DFT results

bulk θ (C2/m) Al2O3 | PBEsol on r2SCAN+rVV10 geometries (remark: not checked against measurements) | energy relative to the bulk α (corundum, R-3c) phase: 94.7 meV per cation